With SOGGA, we obtain for Sr2AsBr in I41/amd an elastic constant C33 of 49.15 GPa, an elastic constant C44 of 15.04 GPa, a highest Gamma-point phonon wavenumber of the calculated cell of 169.5 1/cm, a Voigt-Reuss-Hill Poisson ratio ν_VRH of 0.231, a polycrystalline longitudinal sound velocity of 3.726 km s⁻¹ and a v_t (polycrystal) of 2.204 km s⁻¹. Calculations on La3IrIn3Sn2 in P-62m with DFT (PBEsol) yield an elastic constant C33 of 130.7 GPa, an elastic constant C44 of 59.58 GPa and a Voigt-Reuss-Hill Poisson ratio ν_VRH of 0.242. Calculations on MgCu2Zn4 in R-3m with DFT (PBEsol) yield an elastic constant C33 of 105.0 GPa, an elastic constant C44 of 21.12 GPa, a Voigt-Reuss-Hill Poisson ratio ν_VRH of 0.360, a polycrystalline longitudinal sound velocity of 4.027 km s⁻¹, a v_t (polycrystal) of 1.882 km s⁻¹ and a Debye temperature from elastic constants of 263.7 K. Calculations on Rh3Cu3S8 in R-3m with hybrid DFT (HSE06) yield an elastic constant C33 of 145.7 GPa, an elastic constant C44 of 25.30 GPa and a Voigt-Reuss-Hill Poisson ratio ν_VRH of 0.386.